Calculated properties

According to HSE06 hybrid DFT, Sr2Pd2Ag (C2/c) has a density of states N(E) averaged over approximately E_F ± 0.2 eV of 0.273 states/eV per atom.

At the MACE-MPA-0 (machine-learned potential) level, tetragonal CsCaP (P4/nmm) shows a ΔE_f of -0.8 eV/atom.

At the DFT (PBEsol) level, Fe3O4 (Cmcm) (at 5 GPa) (remark: not the ground state) shows a density of states N(E) averaged over approximately E_F ± 0.4 eV of 0.904 states/eV per atom, a degree of spin polarisation around E_F of -52.08 % and a maximum site-projected spin moment of 3.254 μB. When Fe3O4 (Fd-3m) at ambient pressure is measured, the ordered moment is 3.7 μB (powder, for Fe, 298 K, B (octahedral) site, room temperature uncertain).

At the DFT (PBEsol) level, monoclinic Pb8Te3SeH8 (C2/m) shows a ⟨d⟩ from the Pb site to its 4 NNs of 2.371 Å.